compound, symmetry, case, theory, remark, result
m-HfO2, -, Ca_{Hf}-Y_{Hf}, r2SCAN meta-GGA, the host may rearrange around Ca_Hf–Y_Hf(0); the host may rearrange around Ca_Hf–Y_Hf(-1), transition level above valence band (0/-1) 0.13 eV
monoclinic AgAlGe2O6, "C2/c, monoclinic", V_{Ge}, HSE06 hybrid DFT, further charges may be stable, transition level above valence band (+1/0) 0.60 eV; transition level below conduction band (+1/0) 2.64 eV; transition level above valence band (0/-1) 1.14 eV; transition level below conduction band (0/-1) 2.10 eV; transition level above valence band (-1/-2) 1.17 eV; transition level below conduction band (-1/-2) 2.07 eV
monoclinic PdGeSeS2, "C2/m, monoclinic", Sb_{Ge}, DD-RSH-CAM, -, transition level above valence band (+1/0) 1.61 eV; transition level below conduction band (+1/0) 0.87 eV; transition level above valence band (0/-1) 1.97 eV; transition level below conduction band (0/-1) 0.51 eV
monoclinic ordered Hf0.5Zr0.5O2, "Pc, monoclinic", "Si_{Hf}-V_{Zr}, atomically ordered alloy", HSE06 hybrid DFT, Si_Hf–v_Zr(0) can rearrange into a lower defect; the host may rearrange around Si_Hf–v_Zr(0); the host may rearrange around Si_Hf–v_Zr(-1); Si_Hf–v_Zr can rearrange into a lower defect, transition level above valence band (0/-1) 1.36 eV; transition level below conduction band (0/-1) 4.22 eV
Ca3Si8P14, P21/c, "Se on P's site, site 4e at 0.41 0.1 0.29", DD-RSH-CAM, further charges may be stable, transition level above valence band (+1/-1) 1.17 eV; transition level below conduction band (+1/-1) 0.38 eV
trigonal Ca-Mg-Bi compound CaMg2Bi2, "P-3m1, trigonal", C_{Bi}, r²SCAN+rVV10 with HSE06 band edges, -, transition level above valence band (0/-1) 0.01 eV; transition level below conduction band (0/-1) 1.10 eV
tetragonal ZnGa2S4 (zinc gallium sulfide), "P-42m, tetragonal", Ga_{Zn}, HSE06 hybrid DFT, further charges may be stable, transition level above valence band (+1/0) 3.13 eV; transition level below conduction band (+1/0) 0.04 eV
Rb3Tl2I5, C2/m, interstitial H, DD-RSH-CAM, -, transition level above valence band (+1/-1) 2.36 eV; transition level below conduction band (+1/-1) 2.45 eV
orthorhombic BaCuScS3 (barium copper scandium sulfide), "Cmcm, orthorhombic", K_{Ba}, r²SCAN with HSE06 band edges, -, transition level above valence band (0/-1) 0.03 eV; transition level below conduction band (0/-1) 1.74 eV
AgIn3P2Te2, P-4m2, Ag vacancy, DD-RSH-CAM, -, transition level above valence band (0/-1) 0.05 eV; transition level below conduction band (0/-1) 0.79 eV
cubic RbPaS3 (rubidium protactinium sulfide), "Pm-3m, cubic", Zr_{Pa}, HSE06 hybrid DFT, further charges may be stable, transition level above valence band (+1/-1) 0.28 eV; transition level below conduction band (+1/-1) 1.85 eV
SrMg2As2, P-3m1, interstitial As, HSE06 hybrid DFT, further charges may be stable, transition level above valence band (+3/+2) 0.27 eV; transition level below conduction band (+3/+2) 1.68 eV; transition level above valence band (+2/+1) 0.39 eV; transition level below conduction band (+2/+1) 1.56 eV; transition level above valence band (+1/0) 1.03 eV; transition level below conduction band (+1/0) 0.92 eV
orthorhombic AgBi2InS5 (silver bismuth indium sulfide), "Cmc21, orthorhombic", Mg_{In}, r²SCAN with HSE06 band edges, further charges may be stable, transition level above valence band (+1/-1) 0.08 eV; transition level below conduction band (+1/-1) 1.78 eV
orthorhombic BaIn2Se4 (barium indium selenide), "Fddd, orthorhombic", "V_{Ba}, 8b (0.12, 0.12, 0.62)", HSE06 hybrid DFT, -, transition level above valence band (+2/0) 0.74 eV; transition level below conduction band (+2/0) 1.93 eV; transition level above valence band (0/-2) 0.98 eV; transition level below conduction band (0/-2) 1.69 eV
rhombohedral In2(CN2)3, "R-3c, rhombohedral", In_{N}, HSE06 hybrid DFT, -, transition level above valence band (+4/+2) 1.28 eV; transition level below conduction band (+4/+2) 2.09 eV
tetragonal RbNaS (rubidium sodium sulfide), "P4/nmm, tetragonal", N_{S}, r²SCAN+rVV10 with HSE06 band edges, -, transition level above valence band (+2/+1) 0.32 eV; transition level below conduction band (+2/+1) 3.15 eV; transition level above valence band (+1/0) 1.15 eV; transition level below conduction band (+1/0) 2.32 eV; transition level above valence band (0/-1) 2.84 eV; transition level below conduction band (0/-1) 0.62 eV